{"compound": "Pd_6 adsorbed on the (2×2) O(hcp)/Ru(0001) surface at 0.25 ML O coverage", "system": "no reaction with the surface", "method": "RPBE", "remark": "the same calculation in r2SCAN+rVV10 missed its lab check; a larger cell may hold a lower, longer shape; rests on an intact structure that is metastable against reacting with the surface", "energy of the heaped or upright form less the flat-lying form [eV]": 0.49}
{"compound": "Cu_4 cluster on the bare (0001) surface of θ-TaN with Ta as the outermost layer", "system": "no reaction with the surface", "method": "PBEsol", "remark": "the same calculation in r2SCAN+rVV10 missed its lab check", "energy of the heaped or upright form less the flat-lying form [eV]": 1.44}
{"compound": "Sn_4 cluster on the bare TiN(111) surface with Ti as the outermost layer", "system": "no reaction with the surface", "method": "RPBE", "remark": "the same calculation in r2SCAN+rVV10 missed its lab check; the slab's magnetism may be an artefact", "energy of the heaped or upright form less the flat-lying form [eV]": 0.72}
{"compound": "a 6-atom Sb cluster on α-cristobalite SiO2(101) with 4.9 F per nm²", "system": "unreacted with the surface", "method": "r2SCAN+rVV10", "remark": "this method missed its lab check; the flat form isn't level", "energy of the heaped or upright form less the flat-lying form [eV]": -2.00}